Calculated properties

optB88-vdW//rev-vdW-DF2 run on Rh(hfac)(CO)2 adsorbed on Rh(211) precovered with 10.1 H per nm², 1.78 nm² cell, hfac: hexafluoroacetylacetonate (remark: the same calculation in rev-vdW-DF2 missed its lab check on clean surfaces; it binds differently on the clean surface) finished: change in adsorption energy from the clean surface (positive if weaker) = 1.15 eV
rev-vdW-DF2 run on OH on C₆H₆/Mo(110) at a precoverage of 1.7 C₆H₆/nm², surface cell area 1.75 nm² (remark: this method missed its lab check on clean surfaces; the clean surface's cell may differ in width) finished: change in adsorption energy from the clean surface (positive if weaker) = 0.12 eV
rev-vdW-DF2 run on SiH₃ adsorbed on the Ni/Si-terminated (111) surface of NiSi precovered with 1.9 Me-amd per nm², 1.54 nm² cell, Me-amd: N,N'-dimethylacetamidinate (remark: this method missed its lab check on clean surfaces; the layer rearranges into a higher form than its reference, and a lower one may exist; the search may have missed a lower arrangement of the layer; the clean surface's cell may differ in width) finished: change in adsorption energy from the clean surface (positive if weaker) = 0.18 eV
RPBE//rev-vdW-DF2 run on HCOO(ads) on Ru(101̄5) at a preadsorbed p-cymene coverage of 0.6 nm⁻², 1.69 nm² cell, cymene: p-cymene (remark: the same calculation in rev-vdW-DF2 missed its lab check on clean surfaces; the search may have missed a lower arrangement of the layer; the clean surface's cell may differ in width) finished: change in adsorption energy from the clean surface (positive if weaker) = 0.17 eV
r2SCAN+rVV10//rev-vdW-DF2 run on IrF6 adsorbed on Si-terminated IrSi(011) (axes b < a < c) precovered with 10.2 H per nm², 1.57 nm² cell (remark: the same calculation in rev-vdW-DF2 missed its lab check on clean surfaces; it may split as it lands) finished: change in adsorption energy from the clean surface (positive if weaker) = 0.30 eV
r2SCAN+rVV10//rev-vdW-DF2 run on SiH3Cl adsorbed on Si-terminated tetragonal MoSi2(112) precovered with 3.6 (Cp) per nm², surface cell area 1.65 nm² (remark: the same calculation in rev-vdW-DF2 missed its lab check on clean surfaces; the search may have missed a lower arrangement of the layer; the clean surface's cell may differ in width) finished: change in adsorption energy from the clean surface (positive if weaker) = 0.03 eV
optB88-vdW//rev-vdW-DF2 run on NH3 adsorbed on Ir(111) precovered with 1.9 (Cp) per nm², 1.61 nm² cell (remark: the same calculation in rev-vdW-DF2 missed its lab check on clean surfaces; the layer has a lower arrangement that the search missed; the clean surface's cell may differ in width) finished: change in adsorption energy from the clean surface (positive if weaker) = 0.33 eV
r2SCAN+rVV10//rev-vdW-DF2 run on SiH₂I₂* on Mo₃Si(110) (Si-terminated) with 7.4 Br per nm² pre-adsorbed, surface cell area 1.35 nm² (remark: the same calculation in rev-vdW-DF2 missed its lab check on clean surfaces; an adsorbed state may be short-lived; it may split as it lands; it binds differently on the clean surface) finished: change in adsorption energy from the clean surface (positive if weaker) = 1.52 eV
RPBE//rev-vdW-DF2 run on SiHI₂ on Co/Si-terminated CoSi(100) with 1.3 iPr-amd nm⁻² preadsorbed, 1.56 nm² cell, iPr-amd: N,N'-diisopropylacetamidinate (remark: the same calculation in rev-vdW-DF2 missed its lab check on clean surfaces; a bond is so stretched that an adsorbate may be little more than its pieces; the clean surface's cell may differ in width) finished: change in adsorption energy from the clean surface (positive if weaker) = 0.77 eV
optB88-vdW//rev-vdW-DF2 run on SiH3SiHSiH3 adsorbed on Si-terminated TaSi2(10-12) precovered with 3.9 N(CH3)2 per nm², 1.53 nm² cell (remark: the same calculation in rev-vdW-DF2 missed its lab check on clean surfaces; the layer rearranges into a higher form than its reference, and a lower one may exist; an adsorbed state may be short-lived; an adsorbate has partly split) finished: change in adsorption energy from the clean surface (positive if weaker) = 0.97 eV
RPBE//rev-vdW-DF2 run on SiH3N(CH3)2 adsorbed on Si-terminated MnP-type RhSi(011) (axes b < a < c) precovered with 12.6 Si per nm², 1.58 nm² cell (remark: the same calculation in rev-vdW-DF2 missed its lab check on clean surfaces; an adsorbed state may be short-lived; it may split as it lands; the search may have missed a lower arrangement of the layer; it binds differently on the clean surface) finished: change in adsorption energy from the clean surface (positive if weaker) = 0.95 eV
RPBE//rev-vdW-DF2 run on H₂ adsorbed on (110)-oriented, Al/Co-terminated CoAl after prior adsorption of 7.7 CH₃ per nm², surface cell area 0.91 nm² (remark: the same calculation in rev-vdW-DF2 missed its lab check on clean surfaces; it may split as it lands; an adsorbed state may be short-lived) finished: change in adsorption energy from the clean surface (positive if weaker) = 0.01 eV